DFT results

Q: What does DFT (PBEsol) give for Ag$_{4}$InPd$_{2}$Sb (Immm) (remark: doubtful: the cell and its end members may not have kept one structure)?
A: The ΔE$_{mix}$ vs. I4/mmm Ag$_{6}$InSb and I4/mmm Pd$_{6}$InSb is -32.80 meV atom⁻¹.